compound	symmetry	functional	result
Am2TiO4	I4/mmm	r²SCAN+U	g(E_F) 0.23 per eV per atom
strontium chromite	P4/mbm	r²SCAN+U	energy offset ΔE to the next same-spin valence band 0.00 eV
Zn5Al3	Cmmm	r2SCAN meta-GGA	L* value 89; CIE 1976 a* coordinate 3; b* value -7; chroma C* 7
Cu2AuGeS4	I-42m	r2SCAN meta-GGA	imaginary part of the interband dielectric function at 3 eV 3.0; imaginary part of the interband dielectric function at 5 eV 7.7